We ran a collision-limit estimate on PBE0-D3(BJ) on the gas-phase reaction SnMe3(NEt2) → SnMe3 + NEt2 (remark: not checked against measurements) and found that its log10 of an upper bound on the high-pressure rate constant in s⁻¹ (200 °C) is -7.8, its log10 of an upper bound on the high-pressure rate constant in s⁻¹ (300 °C) is -3.1 and its log10 of an upper bound on the high-pressure rate constant in s⁻¹ (400 °C) is 0.3.